Computed values

According to r2SCAN+rVV10, the reaction O-Ta(NMe2)3(OH)* + H2O → O-Ta(NMe2)2(OH)2* + HNMe2 (co-reactant's ligand exchange; following O-H* + Ta(NMe2)5 → O-Ta(NMe2)4* + HNMe2 and then O-Ta(NMe2)4* + H2O → O-Ta(NMe2)3(OH)* + HNMe2; the grafted Ta is bonded to one O of the surface) on α-cristobalite SiO2(101) with 4.9 single silanols per nm² (1.63 nm² cell) has a highest occupied level of the slab relative to the vacuum level after the reaction and removal of any gaseous product of -5.55 eV, a lowest unoccupied energy level of the product slab with respect to vacuum, without any gaseous by-product of -2.05 eV and a post-step minus pre-step surface dipole moment per cell (outward positive, any released gas excluded) of -0.31 e Å.